Calculated properties

| Compound | System | Functional | Remark | Magnetic moment of the Ru solute [μ_B] |
|---|---|---|---|---|
| Ru in fcc Cu (at the Σ7 (321)[1̄11] STGB) | Cu-site substitution, solute areal density 1.05 nm⁻² | DFT-LDA | the functionals differ on the solute's moment | 0.00 |